DFT results

At the PBE level, a (100) slab of SiGeO4 (P21) (4.4 Å thick film) shows a specific surface energy of 0.45 J m⁻².

According to PET-MAD-S 1.6 (machine-learned potential), a (010) slab of CaHgF4 (Cmmm) (11.1 Å thick film) has a specific surface energy of 0.49 J m⁻².

At the CHGNet 0.3.0 (machine-learned potential) level, a (010) slab of NbWCN (Cm) (4.4 Å thick film) shows a specific surface energy of 1.84 J m⁻².

At the r2SCAN level, the (100) surface of TiNbO4 (Cmmm) (6.6 Å film) (remark: doubtful: it includes the strain energy of another functional's geometry) shows a specific surface energy of 0.62 J m⁻².